We ran HSE03 on FeCr2S4 (C2/m) (at 3 GPa) and found that its density of states within about 0.2 eV of the Fermi level is 0.263 states/eV per atom. We ran DFT (r2SCAN) on monoclinic BaSiP₂O₈ (C2/m, monoclinic) (-1% uniaxial strain along [010]) and found that its energy relative to the unstrained cell is 1.014 meV/atom and its uniaxial stress, positive in tension is -2.596 GPa. When rhombohedral CaZnAsH (R-3m, rhombohedral) is calculated with N12, the theoretical band gap is 0.8 eV. When trigonal Mo₂Al (P-3m1, trigonal) is calculated with RPA@r²SCAN, the formation energy is -0.2 eV per atom. When tetragonal Zr₃Pd₄Bi₂As₂ (I-42m, tetragonal) is calculated with DFT-PBEsol (remark: doubtful: the gap is so narrow that the bands may be inverted), the electron effective mass is 0.23 electron masses. When half-Heusler TiIrAs (at 2 GPa) is calculated with vdW-DF-C09, the lowest optical phonon at the zone centre (negative if imaginary) is 207.8 cm⁻¹. When ScGe2SbTe5 (Cm) is calculated with PET-OMat-S (machine-learned potential), the volume is 31 Å³ per atom. When GaVO4 (C2/m) is calculated with DFT (r2SCAN), the volume is 11 Å³ per atom.